Ba2Au3Bi (space group #69)
functional: DFT-r2SCAN
average partial charge on barium by Bader partitioning: 1.38 e
average partial charge on gold by Bader partitioning: -0.72 e
average partial charge on bismuth by Bader partitioning: -0.59 e

ZrNi2 (space group Fd-3m)
functional: DFT-r2SCAN
average partial charge on zirconium by Bader partitioning: 1.43 e
average partial charge on nickel by Bader partitioning: -0.72 e

CuAu6Sb (space group #123)
functional: DFT-r2SCAN
average partial charge on copper by Bader partitioning: 0.45 e
average partial charge on gold by Bader partitioning: -0.17 e
average partial charge on antimony by Bader partitioning: 0.56 e

BC20BrF14 (space group P-1)
functional: r2SCAN+rVV10
average partial charge on boron by Bader partitioning: 1.99 e
average partial charge on carbon by Bader partitioning: 0.40 e
average partial charge on bromine by Bader partitioning: -0.59 e
average partial charge on fluorine by Bader partitioning: -0.67 e

MoFeSb (space group #216)
functional: DFT-r2SCAN
average partial charge on molybdenum by Bader partitioning: 0.56 e
average partial charge on iron by Bader partitioning: -0.40 e
average partial charge on antimony by Bader partitioning: -0.16 e

Ca10Bi3Sb3 (space group #189)
functional: r2SCAN+rVV10
average partial charge on calcium by Bader partitioning: 1.31 e
average partial charge on bismuth by Bader partitioning: -2.11 e
average partial charge on antimony by Bader partitioning: -2.16 e

Ca2Cu3GaAl4 (space group P-4m2)
functional: DFT-r2SCAN
average partial charge on calcium by Bader partitioning: 1.37 e
average partial charge on copper by Bader partitioning: -1.82 e
average partial charge on gallium by Bader partitioning: -1.32 e
average partial charge on aluminum by Bader partitioning: 1.01 e

Sc3Ni2RuGa3 (space group #189)
functional: DFT-r2SCAN
average partial charge on scandium by Bader partitioning: 1.53 e
average partial charge on nickel by Bader partitioning: -1.19 e
average partial charge on ruthenium by Bader partitioning: -1.09 e
average partial charge on gallium by Bader partitioning: -0.37 e